calcite-type scandium borate by r2SCAN -> ρ$_{calc}$ 3.44 g cm⁻³, E$_{hull}$ (compound itself excluded from the hull) -18 meV/atom, atomization energy per atom 7.02 eV/atom; vs lab value: density 3.47 g/cm³ (calcite, X-ray)
CaNi3SiB [P6/mmm] by r2SCAN -> volume per atom 12.5 Å3/atom
Ca$_{2}$CoFeO$_{6}$ [P2$_{1}$/c, no. 14] by r²SCAN+U -> ρ$_{calc}$ 4.55 g cm⁻³, E$_{hull}$ (compound itself excluded from the hull) 52 meV/atom, electronic DOS g(E$_{F}$) 0.02 per eV per atom
SrZrCl$_{6}$ [P$\bar{3}$1c, no. 163] by r2SCAN -> ρ$_{calc}$ 2.47 g cm⁻³, atomization energy per atom 4.28 eV/atom; vs lab value: SrZrCl6 (phase not stated): density 3.05 g/cm³ (298 K)
Ti$_{2}$CuBe$_{3}$ [R$\bar{3}$m, no. 166] by PBE -> net spin moment 0.36 Bohr magnetons per atom; vs lab value: TiBe1.5Cu0.5 (alloy, Fd-3m): saturation moment per atom 0.08 μB (from spontaneous magnetization)
NaSbBr$_{6}$ [R3, no. 146] by r²SCAN+rVV10 -> ρ$_{calc}$ 4.11 g cm⁻³, E$_{hull}$ (compound itself excluded from the hull) -18 meV/atom, atomization energy per atom 2.40 eV/atom
Hg2P2Se6 [P-31c] by r²SCAN+rVV10 -> ρ$_{calc}$ 6.18 g cm⁻³, E$_{hull}$ (compound itself excluded from the hull) 16 meV/atom, atomization energy per atom 2.65 eV/atom; vs lab value: Hg2P2Se6 (monoclinic, C2/c): density 6.2 g/cm³ (calculated from X-ray cell)
V2BeH6 [Immm] by r2SCAN -> volume per atom 6.0 Å3/atom
SrBiO$_{2}$Cl [I4mm, no. 107] by r²SCAN+rVV10 -> volume per atom 19.6 Å3/atom
NiPtAl$_{2}$ [P4/mmm, no. 123] by r2SCAN -> volume per atom 13.2 Å3/atom
Li$_{2}$Ca$_{6}$Fe$_{2}$N$_{5}$ [C2/m, no. 12] by r2SCAN -> net spin moment 0.00 Bohr magnetons per atom
manganese chromate [I4$_{1}$md, no. 109] by r²SCAN+rVV10 -> net spin moment 0.83 Bohr magnetons per atom; vs lab value: Mn0.5Cr0.5O2 (alloy, orthorhombically distorted rutile, CaCl2 type, Pnnm): saturation moment per atom 0.107 μB
PbFe$_{2}$O$_{4}$ [Ama2, no. 40] by r²SCAN+U -> net spin moment 0.00 Bohr magnetons per atom
CoSnBr$_{5}$F [P2$_{1}$, no. 4] by r2SCAN -> volume per atom 29.3 Å3/atom
Cs$_{4}$PtTl$_{4}$ [P$\bar{4}$3m, no. 215] by PBE -> ρ$_{calc}$ 5.12 g cm⁻³, E$_{hull}$ (compound itself excluded from the hull) 79 meV/atom, atomization energy per atom 1.87 eV/atom, electronic DOS g(E$_{F}$) 0.31 per eV per atom
KNaAg$_{2}$(CO$_{3}$)$_{2}$ [Cm, no. 8], gap: HSE06, wavelength: 589, thickness: 500 by r2SCAN -> calculated E$_{P}$ at the smallest direct gap 0.55 eV